Compound & System & Theory & Remark & Result \\
\hline
EtCp adsorbed on Rh(211) & - & rev-vdW-DF2 & this method missed its lab check & ΔE_form (ref. CH4(g) and H2(g)) 4.40 eV \\
O vacancy holding two H in amorphous In-Ga oxide (In:Ga = 1:2) & mean over sites, Fermi level at the conduction band minimum, against ½O2 and ½H2 & DFT-HSE06 & a learned potential made the glass; not checked against measurements & formation energy of the defect in the +2 charge state 3.11 eV; formation energy of the defect in the 0 charge state 3.89 eV \\